First-principles data

| Formula | Space group | Case | Theory | Remark | Result |
|---|---|---|---|---|---|
| diffusion of the Si self-interstitial along the coincidence interface of Si-terminated CoSi2(111) with Ta-terminated WC-type TaN(0001) | - | matched at 7:12 surface cells, rotated by 10.9°, TaN strained by -2.2% and -2.2% | PBEsol | the same calculation in r2SCAN missed its lab check; an idealized interface; may depend on the cell's width; the defect's lowest form includes an antisite, and might come apart | defect formation energy at the boundary minus that of the same defect in bulk CoSi₂ -0.84 eV |
| clean p(2×2)-reconstructed Si(100) surface with asymmetric dimers | - | band of the rock of CH3 bonded to Si (the highest in wavenumber of 3 such; 3 modes per cell) at the reacting site after the step SiMe3(NMe2) → SiMe3* + NMe2*, in-plane cell area of 1.2 nm² | r2SCAN+rVV10 | not checked against measurements; this method's intensities are noisy on Si and Ge, and weak ones by twofold or more; the product may have lower forms | IR band intensity per simulation cell (electric field along the surface normal) 57 km/mol |
| SiO₂ (amorphous, surface OH: 4.1 nm⁻²) | - | band of the antisymmetric Si-O stretch of O bonded to two Si (one mode per cell) at the reacting site after the step O-H* + SiCl4 → O-SiCl3* + HCl, in-plane cell area of 1.5 nm² | rev-vdW-DF2 | not checked against measurements; one small patch, and a learned potential made the glass; the product may have lower forms | IR band intensity per simulation cell (electric field along the surface normal) 210 km/mol |
| polar orthorhombic (Pca21) HfO2 with Gd on 12.5% of the cation sites, Ti on 6.25% of the cation sites and compensating vacancies on 3.12% of the O sites | - | stress-free, one quasi-random Hf26Gd4Ti2O62 cell | r2SCAN+rVV10 | not checked against measurements; the polar phase is strongly distorted | one third of the trace of the optical dielectric tensor 4.73 |
| β-silicon nitride | - | B_Si–Hᵢ complex, charge 0, C1 symmetry, atom: the defect's B, with 3 N as neighbours | r2SCAN | - | largest principal self-force constant with all other atoms frozen 37.1 eV/Å²; middle eigenvalue of the on-site force-constant matrix with all other atoms held fixed 32.1 eV/Å²; minimum principal value of the onsite force-constant tensor Φ_ii (all other atoms clamped) 12.3 eV/Å² |
| C₃H₄N₂ in water | - | singlet, protonated at ring N; ligand, in any protonation state: pyrazole | ωB97M-V/SMD//B3LYP-D4 with no outer waters | - | ε_HOMO -9.419 eV; LUMO level (possibly a diffuse orbital) 1.356 eV; ΔG_solv (implicit solvent) -28.4 kJ mol⁻¹; molecular electric dipole moment 3.29 D |
| adsorbate-free NiSi(010) (space group Pnma, shortest lattice parameter b) | - | etch step HBr(g) → Br (on 2 Ni and 1 Si) + H (on 1 Si) (HBr breaking its H-Br bond), surface area of 1.13 nm² per cell | r2SCAN+rVV10 | the surface is metastable, as it has a lower form | zero-point correction to the adsorption energy before reaction 0 eV; difference in zero-point vibrational energy between the product and the separated reactants 0.06 eV |
| rhodium silicide | Pnma | interstitial B diffusion, B₂H₆/H₂ atmosphere with 1 bar of each gas, along the fastest direction [100], extrapolated from the dilute regime assuming no compound forms | RPBE + harmonic transition-state theory on rescaled r2SCAN geometries and vibrations | not checked against measurements; beyond the dilute limit, so only a formal value | log₁₀ of the permeability Φ (atoms m⁻¹ s⁻¹) at 800 °C 17.7 |
| zirconium | P6₃/mmc | vacancy-assisted Ta migration, substitutional on the Zr site, paired with V_Zr | RPBE on r2SCAN geometries | the same calculation in r2SCAN missed its lab check on differences between solutes | activation energy of diffusion with equilibrium vacancies 2.90 eV; activation energy of diffusion at a fixed vacancy concentration 0.85 eV |
| the reaction NH2* → NH* + H* on Ir(111) precovered with 7.8 NH per nm² | - | 1.03 nm² cell | RPBE//rev-vdW-DF2 | the barrier may be far too high, as the path may not begin at the reactant's lowest pose; the layer rearranges into a higher form than its reference, and a lower one may exist; the barrier may be too low, as DFT didn't follow the whole path | activation barrier relative to the adsorbed reactant 1.81 eV; reverse E_a relative to isolated adsorbed products 1.08 eV; ΔE_TS relative to the clean surface (gas-phase reference for both) 1.38 eV |
| baddeleyite-type hafnium oxide | - | Ni_Hf, N↑ − N↓ equivalent to 1 μB at q = -1 and 2 μB at q = -2 | DD-r2SCAN | the spin is unsure; the host also self-traps holes; from an extrapolated curve; such barriers missed their lab check, and real ones can be far lower | classical barrier to hole trapping by the defect in charge state -2, from configuration-coordinate curves 0.13 eV |
| CH₂CH₂OH(ads) on Ru(0001) with an initial EtCp coverage of 1.9 per nm² | - | in-plane cell area 1.59 nm² | optB88-vdW//rev-vdW-DF2 | the same calculation in rev-vdW-DF2 missed its lab check on clean surfaces; the clean surface's cell may differ in width | adsorption energy penalty vs. the clean surface (positive = weaker binding) 0.18 eV |
| uncoated TiN(100) substrate | - | ordered monolayer of the amine C8H19N (R-NH2 → RNH2*, R = octyl), packing density 3.74 molecules/nm², 1 per supercell | rev-vdW-DF2 | this kind of calculation missed its lab check | monolayer thickness d between the uppermost atoms of the uncoated substrate and of the molecules, neglecting H 8.2 Å |
| alpha-calcium fluoride | - | W_Ca | HSE06 | a further charge may be stable; the carriers may be the host's own; a charge may not be stable | maximum stable charge state 4 e |
| clean a-InGaZnO₄ slab | - | surface Ga atom (bonded to H and 3 O; 1.9 Å below the adsorbate-free surface's top heavy atom) beside reacted SiH(NMe2)3 (split into C6H18N3Si (on O and Zn) and H (on Ga)), adsorbed at an areal density of 0.86/nm² | PBEsol ΔSCF on r2SCAN+rVV10 geometries | its lab check passed, but had no case like this; one small patch, and a learned potential made the glass; its calibration, in a metal, may not carry over; other products may be lower | BE(Ga 2p3/2) relative to E_vac of the surface prior to adsorption (single-line experimental calibration) 1122.64 eV |
| aqueous [Co(C2H7NO)(H2O)4]³⁺ | - | octahedral, singlet, ligand bound by 1 alcohol OH and 1 amine N, protonated at coordinated alcohol O; ligand, in any protonation state: ethanolamine | B3LYP-D4/C-PCM with no outer waters | - | O–H distance for the bond involving the most positive hydrogen atom 0.976 Å; zero point energy E_ZP 550.4 kJ mol⁻¹; number of atoms coordinated to Co 6 |